Simulation summary

We ran r²SCAN+U on YbFeO4 (space group I41/amd) and found that its computed energy gap Eg in the insulating spin channel is 2.47 eV.
When Ag4AuBi (space group Pmma) is calculated with r2SCAN meta-GGA, the absorption cross section per unit volume of a small sphere in water from 400 to 700 nm is 17 μm²/μm³ and the absorption cross section per unit volume of a small sphere in water from 700 to 1350 nm is 3.1 μm²/μm³.
We ran r2SCAN meta-GGA on CoPtSn4 (space group P4/mmm) and found that its density of states at the Fermi energy including spin-orbit interaction is 0.27 per eV per atom.
When NaPtPuO6 (space group P-31c) is calculated with r2SCAN meta-GGA, the E_above_hull is 110 meV/atom, the energy of cohesion is 4.69 eV per atom, the density is 7.58 g/cc and the formation energy with SOC is -1.764 eV per atom.
We ran r²SCAN+rVV10 shifted to the HSE06 gap on Rb4Ce3ScS8 (space group R-3m) and found that its long-wavelength refractive index is 2.03, its clamped-ion dielectric permittivity ε(∞) is 4.11, its refractive index n (λ = 589 nm) is 2.09, its static electronic birefringence is 0.099, its optical anisotropy Δn (589 nm) is 0.120 and its νd is 20.
When Zr8O3N (space group C2/m) is calculated with r2SCAN meta-GGA, the mean interband ε″ (800–2500 nm) is 29.
When Ca4PtAg2 (space group R-3m) is calculated with r2SCAN meta-GGA, the computed band gap including spin-orbit coupling is 0.00 eV.
When La3NiRh2InSn2 (space group Amm2) is calculated with r2SCAN meta-GGA, the average atomic basin volume of lanthanum from Bader analysis is 21.8 Å^3, the average atomic basin volume of nickel from Bader analysis is 17.1 Å^3, the average atomic basin volume of rhodium from Bader analysis is 24.6 Å^3, the average atomic basin volume of indium from Bader analysis is 23.6 Å^3 and the average atomic basin volume of tin from Bader analysis is 24.6 Å^3.